{"compound": "In₂Lu₄O₉", "space_group": "No. 165", "method": "r2SCAN+rVV10", "volume [Å³/atom]": 13.2}
{"compound": "BaFeF4", "space_group": "Cmc21", "method": "r²SCAN", "net moment [μB/atom]": 0.00}
{"compound": "gasparite-(La) (LaAsO₄)", "method": "r²SCAN", "lattice thermal conductivity along a at 300 K by the Boltzmann equation in r2SCAN [W/(m K)]": 3.07, "lattice thermal conductivity along b at 300 K by the Boltzmann equation in r2SCAN [W/(m K)]": 2.51, "lattice thermal conductivity along c at 300 K by the Boltzmann equation in r2SCAN [W/(m K)]": 2.82, "free path beyond which half of the heat is carried at 300 K by the Boltzmann equation in r2SCAN [nm]": 14.2, "mean lattice thermal conductivity with one isotope of each element at 300 K by the Boltzmann equation in r2SCAN [W/(m K)]": 2.68, "share of the heat-carrying phonons' scattering that is by four-phonon collisions at 300 K by the Boltzmann equation in r2SCAN [%]": 9.2}
{"compound": "Mo₃MgK₄O₁₂", "space_group": "No. 2", "method": "r²SCAN", "shear modulus [GPa]": 14, "Young's modulus [GPa]": 35}
{"compound": "In₂S₅", "space_group": "No. 12", "method": "r2SCAN+rVV10", "energy of formation [eV/atom]": -0.33}
{"compound": "CdSr₂Br₆", "space_group": "No. 14", "method": "r2SCAN+rVV10", "shear modulus [GPa]": 11, "Young's modulus [GPa]": 30}
{"compound": "AuAgSe", "space_group": "No. 12", "method": "r²SCAN", "net moment [μB/atom]": 0.00}
{"compound": "FeMnCl₄", "space_group": "No. 166", "method": "r2SCAN+U+rVV10", "remark": "the magnetic order is undecided", "net moment [μB/atom]": 0.17}